First-principles data

1. C4H4I2HgN2 [C2/c]: HSE06+D3(BJ) formation energy -0.07 eV/atom
2. Ga4B3P7 [Imm2]: DFT (PBEsol) formation energy -0.25 eV/atom
3. BaSnAs [P21/m]: TM (remark: doubtful: it includes the strain energy of another functional's geometry) formation energy -0.71 eV/atom
4. K2Li2CuPdS4 [Cm]: BEEF-vdW (remark: doubtful: it includes the strain energy of another functional's geometry) formation energy -0.87 eV/atom
5. HgInAsSe [R3m]: PET-OMat-S (machine-learned potential) formation energy -0.24 eV/atom
6. Ag2TeCl6 [R3], R3 ordered phase, 33% dissimilar pairs: r2SCAN+D3(BJ) formation energy -0.65 eV/atom
7. HfTa2WC3 [R3m]: DFT (PBEsol) formation energy -0.58 eV/atom
8. ZnV2Se4 [C2/m]: PET-OMat-S (machine-learned potential) formation energy -0.63 eV/atom
9. VMo5Si2 [P-4m2]: r2SCAN+rVV10 (remark: doubtful: it includes the strain energy of another functional's geometry) formation energy -0.40 eV/atom
10. CdSnSTe [P1]: PET-OMat-S (machine-learned potential) formation energy -0.35 eV/atom
11. La2Co4GeSb3 [P-4m2]: r2SCAN meta-GGA formation energy -0.51 eV/atom
12. Fe2Co [I4/mmm]: AM05 (remark: doubtful: it includes the strain energy of another functional's geometry) formation energy -0.02 eV/atom